Calculated properties

## Ni2AlSi (Fm-3m)
phonons alone in r2SCAN, at 300 K results
mean free path of electrons at 300 K in r2SCAN: 12.5 nm

## Ti2Ga3 (P4/m)
phonons alone in r2SCAN, at 300 K results
mean free path of electrons at 300 K in r2SCAN: 6.2 nm

## Hf2S (dihafnium sulfide) (P6_3/mmc, No. 194)
phonons alone in r2SCAN, at 300 K results
mean free path of electrons at 300 K in r2SCAN: 6.0 nm

## COSc2 (P4/mmm, No. 123)
phonons alone in r2SCAN, at 300 K results
mean free path of electrons at 300 K in r2SCAN: 24.4 nm

## B2TiV (Amm2, No. 38)
phonons alone in r2SCAN, at 300 K results
mean free path of electrons at 300 K in r2SCAN: 7.8 nm

## Li2PPt (R3m, No. 160)
phonons alone in r2SCAN, at 300 K results
mean free path of electrons at 300 K in r2SCAN: 6.6 nm

## LiMgPd2 (Fm-3m)
phonons alone in r2SCAN, at 300 K results
mean free path of electrons at 300 K in r2SCAN: 45.6 nm

## BeHoSi (P6_3/mmc, No. 194)
phonons alone in r2SCAN, at 300 K results
mean free path of electrons at 300 K in r2SCAN: 9.2 nm

## ThS (thorium monosulfide) (P6_3/mmc, No. 194)
phonons alone in r2SCAN, at 300 K results
mean free path of electrons at 300 K in r2SCAN: 5.7 nm

## Zr2SbP (P63/mmc)
phonons alone in r2SCAN, at 300 K results
mean free path of electrons at 300 K in r2SCAN: 14.2 nm

## RbAlSn (P4/nmm)
phonons alone in r2SCAN, at 300 K results
mean free path of electrons at 300 K in r2SCAN: 8.4 nm

## Li3Ni2Si2 (R-3m, No. 166)
phonons alone in r2SCAN, at 300 K results
mean free path of electrons at 300 K in r2SCAN: 14.7 nm

## BaCaNNa3 (P3m1, No. 156)
phonons alone in r2SCAN, at 300 K results
mean free path of electrons at 300 K in r2SCAN: 22.4 nm

## In4K (I4/mmm, No. 139)
phonons alone in r2SCAN, at 300 K results
mean free path of electrons at 300 K in r2SCAN: 12.2 nm

## Li3PbSn2 (P4/mmm, No. 123)
phonons alone in r2SCAN, at 300 K results
mean free path of electrons at 300 K in r2SCAN: 8.6 nm

## Al2C2Y (P-3m1, No. 164)
phonons alone in r2SCAN, at 300 K results
mean free path of electrons at 300 K in r2SCAN: 10.1 nm